Calculated properties

transition-state theory on RPBE//r²SCAN+rVV10 gives the reaction AsH2C(CH3)3(g) → AsHC(CH3)3* + H* (dissociative adsorption) at the two atoms of one dimer (bare Si and bare Si) on clean Si(001)-2×1 (2.36 nm² cell) (remark: r2SCAN+rVV10 missed its lab check on barriers) a common logarithm of the rate constant in s⁻¹ for the adsorbed reactant to cross the barrier at 400 °C of 9.1, a common logarithm of the rate constant in s⁻¹ for the adsorbed reactant to cross the barrier at 600 °C of 10.0, a common logarithm of the rate constant in s⁻¹ for the adsorbed reactant to cross the barrier at 800 °C of 10.6 and a common logarithm of the rate constant in s⁻¹ for the adsorbed reactant to cross the barrier at 1000 °C of 10.9. transition-state theory on ωB97M-V//r²SCAN+rVV10 gives the reaction O-SiH3* + H2O + H2O → O-SiH2(OH)* + H2 + H2O (co-reactant's ligand exchange; following O-H* + SiH3(NiPr2) → O-SiH3* + HNiPr2; the grafted Si is bonded to one O of the surface) on α-cristobalite SiO2(101) with 4.9 single silanols per nm² (1.63 nm² cell) (remark: r2SCAN+rVV10 missed its lab check on barriers; a higher saddle may lie on the way) a common logarithm of the rate constant in s⁻¹ for the adsorbed reactant to cross the barrier at 100 °C of -6.9, a common logarithm of the rate constant in s⁻¹ for the adsorbed reactant to cross the barrier at 200 °C of -3.1, a common logarithm of the rate constant in s⁻¹ for the adsorbed reactant to cross the barrier at 300 °C of -0.7 and a common logarithm of the rate constant in s⁻¹ for the adsorbed reactant to cross the barrier at 400 °C of 1.0. transition-state theory on r²SCAN+rVV10 gives the reaction H* + H* → H2(g) (recombinative desorption) at the two atoms of one dimer (Ge-H and Ge-H) on otherwise Cl-covered Si(001)-2×1 (2.36 nm² cell) (remark: this method missed its lab check on barriers) a log10 of the rate constant in s⁻¹ at 400 °C of -2.8, a log10 of the rate constant in s⁻¹ at 600 °C of 1.0, a log10 of the rate constant in s⁻¹ at 800 °C of 3.4 and a log10 of the rate constant in s⁻¹ at 1000 °C of 5.0.